DFT results

## methylated a-SiO2 (SiOCH model) with 2.8 Si-CH3 and 1.4 OH per nm², reaction O-H* + MoCl5 → O-MoCl4* + HCl at a full inhibitor layer of acetic acid (bound by AcOH + OH* → C2H3O2* + H2O; 0.7 per nm²), 1.45 nm² supercell
r2SCAN+rVV10 results
remark: one patch of a glass that a learned potential made; the slab may have a lower form
partial charge of the reacting O atom at the transition state from Bader analysis: -1.35 e
partial charge of the reacting H atom at the transition state from Bader analysis: 0.51 e
partial charge of the reacting Mo atom at the transition state from Bader analysis: 2.18 e
partial charge of the reacting Cl atom at the transition state from Bader analysis: -0.48 e

## amorphous HfO2 with 6.7 OH/nm², reaction O-H* + HfCp2Me2 → O-Hf(C5H5)2Me* + CH4 (HfCp2Me2 = bis(cyclopentadienyl)dimethylhafnium) at a full inhibitor layer of bis(dimethylamino)dimethylsilane (bound by SiMe2(NMe2)2 + H* → SiC4H12N* + C2H7N; 1.7 per nm²), 1.19 nm² supercell
r2SCAN+rVV10 results
remark: one patch of a glass that a learned potential made
partial charge of the reacting O atom at the transition state from Bader analysis: -1.31 e
partial charge of the reacting H atom at the transition state from Bader analysis: 0.54 e
partial charge of the reacting Hf atom at the transition state from Bader analysis: 2.24 e
partial charge of the reacting C atom at the transition state from Bader analysis: -0.45 e

## amorphous Al2O3 with 7.2 OH per nm², reaction Mo(cht)(CO)3 → Mo(cht)(CO)2* + CO (Mo(cht)(CO)3 = tricarbonyl(cycloheptatriene)molybdenum) at a full inhibitor layer of bis(dimethylamino)dimethylsilane (bound by SiMe2(NMe2)2 + H* → SiC4H12N* + C2H7N; 1.8 per nm²), less one molecule per cell,, 1.11 nm² cell
r2SCAN+rVV10 results
remark: one patch of a glass that a learned potential made; the slab has a lower form
partial charge of the reacting O atom at the transition state from Bader analysis: -1.38 e
partial charge of the reacting Mo atom at the transition state from Bader analysis: 1.51 e
partial charge of the reacting C atom at the transition state from Bader analysis: 1.04 e